DFT results

We ran DFT (LDA) on Si-doped monoclinic (P21/c) ZrO2 with 6.25% of the cation sites substituted, the dopants filling adjacent cation planes in turn, normal to the polar phase's c axis (Zr30Si2O64 supercell, cell shape and volume relaxed to zero stress) and found that its mean static permittivity (at fixed strain) is 18.5, its lowest principal static permittivity (at fixed strain) is 15.8, its middle principal static permittivity (at fixed strain) is 18.7 and its highest principal static permittivity (at fixed strain) is 21.1. We ran scalar-relativistic ωB97M-V on a free pair of neutral oxygen and sodium atoms (lowest state found, E(AB) − E(A) − E(B)) (remark: not checked against measurements) and found that its interaction energy (0.3 Å apart) is 945.9 eV, its interaction energy (0.35 Å apart) is 656.5 eV, its interaction energy (0.4 Å apart) is 462.8 eV, its interaction energy (0.45 Å apart) is 330.9 eV, its interaction energy (0.5 Å apart) is 239.7 eV and its interaction energy (0.6 Å apart) is 131.2 eV. We ran rev-vdW-DF2 on the surface reaction CHCHC(C)O* + O* ⟶ CCHC(C)O* + OH* on the Ru(10-15) slab and found that its C-H distance in the transition state (breaking bond) is 1.43 Å, its H-O distance in the transition state (forming bond) is 1.30 Å, its magnitude of the transition state's imaginary frequency (rigid slab) is 1583 cm-1, its net Bader charge on the adsorbate in the transition state is -1.99 e and its zero-point correction to the forward barrier is -0.10 eV. When the reaction Ru(tmm)(CO)3 → Ru(tmm)(CO)2* + CO (Ru(tmm)(CO)3 = tricarbonyl(trimethylenemethane)ruthenium) at a full inhibitor layer of CF3COOH (bound by CF3COOH + NH2* → C2O2F3* + NH3; 3.4 per nm²) on a-Si3N4 slab terminated by NH2 (4.3 nm⁻²) and NH (4.3 nm⁻²) (surface cell area 1.16 nm², p = 10 Pa) is calculated with transition-state theory on r2SCAN+rVV10 (remark: not checked against measurements; its edge-sharing tetrahedra may be unusually reactive; one patch of a glass that a learned potential made; the slab has a lower form; with estimated vibrations), the log10 of the net rate per site in s⁻¹, ignoring competing reactions (150 °C) is -20.2, the log10 of the net rate per site in s⁻¹, ignoring competing reactions (250 °C) is -16.3 and the log10 of the net rate per site in s⁻¹, ignoring competing reactions (350 °C) is -13.7. When a single Sb adatom on the Mo(110) surface is calculated with RPBE (remark: not checked against measurements), the adsorption energy from the free atom (negative if bound) is -4.126 eV. We ran optB88-vdW//PBE0-D3(BJ) on the gas-phase reaction Ti(N(CH3)2)2Cl2 → Ti(CH3NCH2)(N(CH3)2)Cl2 + H (remark: not checked against measurements) and found that its reaction enthalpy at 298 K is 339.2 kJ/mol. When an unsupported (010) thin film of brookite-phase TiO2 with 2 cation layers (indices defined for lattice constants 9.2, 5.4, 5.1 Å, nothing adsorbed) is calculated with one-shot HSE06 on r2SCAN+rVV10 orbitals and geometries (remark: not checked against measurements; the film left that phase as it relaxed, and what it became depends on the search; these methods wrongly put other TiO2 phases below rutile), the energy relative to the bulk rutile (P42/mnm) phase is 529.0 meV per cation. We ran DFT (r2SCAN) on the Σ = 19 (532)[-111] symmetrical tilt GB in fcc Al (remark: not checked against measurements) and found that its work of separation is 1.55 J/m². We ran scalar-relativistic r2SCAN on a free pair of neutral boron and rubidium atoms (lowest electronic state identified) and found that its energy of the next electron configuration found above the lowest (2.4 Å apart) is 0.37 eV. When Al(C2H5)3 adsorbed on Al/Ir-terminated IrAl(110) is calculated with rev-vdW-DF2 (remark: a bond is so stretched that an adsorbate may be little more than its pieces; some starts fell apart, so it may be short-lived), the shortest bond from adsorbate Al to surface Ir is 2.51 Å, the shortest bond from adsorbate Al to surface Al is 2.91 Å, the shortest bond from adsorbate C to surface Ir is 2.21 Å, the longest C-C bond length within the adsorbate is 1.54 Å and the longest Al-C bond length within the adsorbate is 2.03 Å. When an O atom (bonded to 1 In, 1 Ga and 2 Zn; 3.19 Å from the defect) at an O vacancy holding one H (charge -1; as H on metal; the missing O was bonded to 2 In and 1 Zn; nearest metals In at 2.0 Å, In at 2.1 Å, Zn at 2.4 Å, Ga at 2.8 Å and Ga at 2.9 Å) in amorphous form of InGaZnO4 is calculated with DFT (r2SCAN) (remark: such values missed their lab check; a learned potential made the glass; metals trap two of the electrons, and in HSE06 such forms are almost never as stable as charge +1), the quadrupole coupling C_Q of ¹⁷O is -2.76 MHz and the field-gradient asymmetry η is 0.60. We ran r2SCAN-D4//ωB97X-D3(BJ) on the pre-abstraction complex for SnCl4 + SiH3 → SnCl3 + SiH3Cl (gas phase) (doublet state) (remark: not checked against measurements) and found that its enthalpy at 298 K relative to the separated reactants is -16.9 kJ/mol. We ran DFT-PBEsol on the A step (close-packed, with a square microfacet) on the N-ended (111) surface of cubic TiN in Fm-3m (stepped (335) surface, terraces 9.5 Å across, non-reconstructed one-layer step, edge termination of second-lowest PBEsol formation energy with chemical potentials halfway between their limits, most undercoordinated atom Ti (3 neighbors), depleted in N by 1.3 atoms per repeat length relative to bulk and terraces, values for the Ti with 5 neighbors inside a 2.53 Å radius) and found that its outward displacement from the bulk site (normal to the vicinal surface) is 0.04 Å, its mean change in its bond lengths from the bulk is -2.5 % and its centre of its occupied d states (relative to the Fermi level) is -3.34 eV. When an In atom (with a share of the trapped electrons; neighbours O at 2.11, 2.21, 2.30 and 2.38 Å; nearest metal Zn at 2.86 Å; 1.42 Å from the defect) at an O vacancy holding one H (charge -1; as H on metal; the missing O was bonded to 1 In and 3 Zn; nearest metals In at 1.4 Å, Zn at 1.8 Å, Zn at 2.1 Å, Zn at 2.7 Å and Zn at 3.3 Å) in a-In-Zn-O (cation ratio In:Zn = 1:3) is calculated with HSE06 ΔSCF on r2SCAN geometries (remark: not checked against measurements; a learned potential made the glass; it may ionize in a larger cell; metals trap two of the electrons, and in HSE06 such forms are almost never as stable as charge +1; without the cell's charged background, about 0.2 eV higher per unit of positive charge), the core-level In 3d binding-energy shift (relative to its element's mean in the defect-free film) is -0.63 eV. We ran harmonic transition-state theory on r2SCAN+rVV10//rev-vdW-DF2 on W(CO)4* → W(CO)3* + CO* on Si-terminated tetragonal WSi2(112) (remark: the same calculation in rev-vdW-DF2 missed its lab check on barriers; no saddle, as the path falls straight to the products) and found that its log10 of the forward rate constant in s⁻¹ (200 °C) is 10.0, its log10 of the forward rate constant in s⁻¹ (300 °C) is 10.6, its log10 of the forward rate constant in s⁻¹ (400 °C) is 11.0 and its log10 of the backward rate constant in s⁻¹ (300 °C, per site at unit coverages) is 8.5. We ran LAK ΔSCF on r2SCAN geometries on a Ga atom (with a share of the trapped electrons; neighbours O at 1.87, 1.91 and 1.92 Å; nearest metal In at 2.66 Å; 1.61 Å from the defect) at an O vacancy (charge 0; the missing O was bonded to 3 In and 1 Ga; nearest metals Ga at 1.6 Å, In at 1.8 Å, In at 2.4 Å, In at 2.7 Å and In at 3.4 Å) in amorphous In-Ga-Zn oxide (In:Ga:Zn = 3:1:1) (remark: not checked against measurements; a learned potential made the glass) and found that its core-level Ga 2p binding-energy shift (relative to its element's mean in the defect-free film) is -0.29 eV.